Simulation summary

formula	symmetry	theory	reflectivity at 450 nm [%]	reflectivity at 550 nm [%]	reflectivity at 633 nm [%]	reflectivity at 650 nm [%]
intermetallic SrAu3Zn2	Cmcm, No. 63	r²SCAN	61	70	68	67
Zr2CoRu	P4/mmm	r²SCAN	51	49	47	48
intermetallic Sr2MgAg3Al4	P-4m2, No. 115	r²SCAN	44	71	72	72
BaZnGe	P-6m2	r²SCAN	38	32	48	51
intermetallic BaAuGa2	Cmcm, No. 63	r²SCAN	47	48	51	52
intermetallic CaZrCu2	P4/mmm, No. 123	r²SCAN	40	47	50	49
intermetallic Mg2Pd4Sn3	C2/m, No. 12	r²SCAN	44	55	56	56
rubidium potassium barium bromide (Rb3K2BaBr6)	C2/m, No. 12	r2SCAN+rVV10	4	3	2	2